First-principles data

DFT (PBEsol) run on diffusion of the interstitial O along the Σ9 (221)[1-10] symmetric tilt grain boundary in CsCl-type RuAl (remark: not checked against measurements) finished: segregation energy from the same defect in bulk RuAl (negative if bound) = -1.31 eV
RPBE run on diffusion of the Al self-interstitial along the coincidence interface of RuAl(110) with Ti(0001), heterointerface cell of 10:18 surface cells at 5.3°, Ti lattice strained to fit by -2.2% and -4.2% (remark: the same calculation in r2SCAN missed its lab check; an idealized interface; metastable, as the host can rebuild around the defect; the defect's lowest form includes an antisite, and might come apart) finished: segregation energy from the same defect in bulk RuAl (negative if bound) = -1.81 eV